Computed values

| compound | case | theory | remark | layer-averaged bond length for cation layer 7 (layer 1 at the face with the higher vacuum level) [Å] | layer-averaged bond length for cation layer 8 (layer 1 at the face with the higher vacuum level) [Å] |
|---|---|---|---|---|---|
| unsupported 8-cation-layer (110) slab cleaved from ferroelectric o-Hf₀.₅Zr₀.₅O₂ (Pca21) | polar along c, Hf and Zr ordered in alternate layers, after adsorption of 2 H₂O on each face of the 37 Å² cell | r2SCAN+rVV10 | not checked against measurements; sensitive to the arrangement of H | 2.128 | 2.099 |